Computed values

crystal & space group & theory & result \\
\hline
Eu3Si2Se6 & C2/m & r2SCAN+rVV10 & max. atomic moment 6.86 μB; μ_0M_s 0.75 T; energetic preference for ferromagnetism over the lowest-lying alternative ordering 4 meV per magnetic atom \\
K2Ni3O6(O2) & P-1 & r2SCAN+U & max. atomic moment 0.94 μB; μ_0M_s 0.00 T; magnitude of the spin polarisation P at the Fermi energy 100 %; energetic preference for ferromagnetism over the lowest-lying alternative ordering 2 meV per magnetic atom \\